DFT results

formula; symmetry; system; theory; remark; substitution energy E_sub [eV]
PbGe3; P-4m2; substitutional antimony on the lead site, 1 in every 8 substituted; RPBE; doubtful: it includes the strain energy of another functional's geometry; -0.3